DFT results

1. amorphous Nb2O5, C on O's site, mean over sites: DFT-HSE06 (remark: this method missed its lab check; a learned potential made the glass) +1 → +2 charge transition level above the valence band top, atoms fixed in the relaxed structure of charge state +1 1.87 eV, +1 → +2 charge transition level below the conduction band bottom, atoms fixed in the relaxed structure of charge state +1 2.45 eV, +1 → 0 charge transition level above the valence band top, atoms fixed in the relaxed structure of charge state +1 3.88 eV, +1 → 0 charge transition level below the conduction band bottom, atoms fixed in the relaxed structure of charge state +1 0.47 eV, 0 → +1 charge transition level above the valence band top, atoms fixed in the relaxed structure of charge state 0 1.93 eV, 0 → +1 charge transition level below the conduction band bottom, atoms fixed in the relaxed structure of charge state 0 2.39 eV
2. amorphous B26Fe69W5: DFT-r2SCAN (remark: a learned potential made the glass) harmonic phonon specific heat at 500 K 0.460 J g⁻¹ K⁻¹, harmonic phonon specific heat at 600 K 0.470 J g⁻¹ K⁻¹
3. amorphous Si0.74B0.18Li0.08O1.79: r2SCAN+rVV10 (remark: a learned potential made the glass) density (d) 2.225 g/cm^3, Young's modulus (Y) 60.629 GPa, mean number of nearest neighbours around a cation 3.816, mean bond length ⟨d⟩ 1.617 angstrom, formation energy relative to the pure elements -2.865 eV per atom
4. amorphous Si0.81Al0.12Y0.07OxNy (N/(N+O) = 0.66): r2SCAN+rVV10 (remark: a learned potential made the glass; this method failed its lab check; its conductivities tend to be low) thermal conductivity at 300 K from Allen-Feldman theory 1.15 W/m-K, thermal diffusivity a (T = 300 K) 0.562 mm²/s
5. amorphous Si4O5N2, interstitial H: DFT-HSE06 (remark: this method failed its lab check in oxides; a learned potential made the glass; HSE06 spreads holes too much in silica) σ of ε(+1/-1) − E_VBM over sites 0.71 eV
6. amorphous ZnSnO3, electrons trapped by the film itself, mean over sites: DFT-HSE06 (remark: this method missed its lab check; a learned potential made the glass; only 1 of 6 sites gave a value) -2 → -1 charge transition level above the valence band top, atoms fixed in the relaxed structure of charge state -2 1.88 eV, -2 → -1 charge transition level below the conduction band bottom, atoms fixed in the relaxed structure of charge state -2 0.78 eV
7. amorphous Al0.58Sc0.22Si0.2O1.6: r2SCAN with HSE06's shift (remark: a learned potential made the glass) calculated Tauc bandgap Eg 6.012 eV, real part of the refractive index at 633 nm 1.709
8. amorphous C29O7Si64 (mass density 2.610 g cm⁻³): DFT-r2SCAN (remark: a learned potential made the glass) static relative permittivity εr 14.476
9. amorphous Hf63Zr27Y10 oxide: r2SCAN+rVV10 (remark: a learned potential made the glass; this method failed its lab check; its conductivities tend to be low) thermal conductivity at 300 K from Allen-Feldman theory 0.892 W/m-K, thermal diffusivity a (T = 300 K) 0.353 mm²/s
10. amorphous Ga59Al23W13Sn5 oxide: r2SCAN+rVV10 (remark: a learned potential made the glass) density (d) 5.171 g/cm^3, Young's modulus (Y) 103.218 GPa, mean number of nearest neighbours around a cation 4.718, mean bond length ⟨d⟩ 1.874 angstrom, formation energy relative to the pure elements -2.272 eV per atom
11. amorphous Si0.58Al0.25La0.17OxNy (N/(N+O) = 0.39): a learned potential mass per unit volume 3.557 g/cm^3, atomic number density ρ0 77.052 atoms/nm³, mean cation co-ordination number 4.580
12. amorphous As31Sb26S25Se18: r2SCAN+rVV10 (remark: a learned potential made the glass; this method failed its lab check; its conductivities tend to be low) κAF(100 K) 0.141 W/m-K, κAF(150 K) 0.150 W/m-K, κAF(200 K) 0.154 W/m-K, κAF(250 K) 0.156 W/m-K, κAF(400 K) 0.159 W/m-K, κAF(500 K) 0.159 W/m-K
13. amorphous In0.59Sn0.31Zn0.1O1.605: r2SCAN+rVV10 (remark: a learned potential made the glass; this method failed its lab check; its conductivities tend to be low) thermal conductivity at 300 K from Allen-Feldman theory 0.804 W/m-K, thermal diffusivity a (T = 300 K) 0.325 mm²/s
14. amorphous Si56Ti21Ca13B10 oxide: r2SCAN+rVV10 (remark: a learned potential made the glass) harmonic phonon specific heat at 500 K 0.927 J g⁻¹ K⁻¹, harmonic phonon specific heat at 600 K 0.981 J g⁻¹ K⁻¹
15. amorphous Al21W58Zr21: DFT-r2SCAN (remark: a learned potential made the glass) Kubo-Greenwood dc resistivity at T = 300 K 172 μΩ-cm
16. amorphous Ge48S20Se32: r2SCAN+rVV10 (remark: a learned potential made the glass; its conductivities tend to be high) Cahill-Pohl minimum thermal conductivity at 300 K 0.39 W/m-K, Cahill-Pohl lower limit to the thermal conductivity at high T 0.40 W/m-K, longitudinal wave velocity 2.94 km s⁻¹, shear-wave velocity VS 1.64 km s⁻¹